formula & symmetry & functional & remark & result \\
\hline
Rh4PtSi2 & R-3m & r2SCAN meta-GGA & - & D(E) averaged from about 0.2 eV below to about 0.2 eV above E$_F$ 0.577 states/eV per atom; Voigt–Reuss–Hill shear modulus 44.96 GPa; Young's modulus (Voigt–Reuss–Hill average) 125.9 GPa; C$_{11}$ 306.2 GPa; C$_{12}$ 249.7 GPa; C$_{13}$ 172.2 GPa \\
strontium chromium tantalum oxide (Sr$_2$CrTaO$_6$) & #127 & r2SCAN meta-GGA & not the ground state & largest local magnetic moment (spin contribution) 2.750 Bohr magnetons; median optical transition energy 7.540 eV; energy relative to the ordered I4/m structure 34.77 meV/atom \\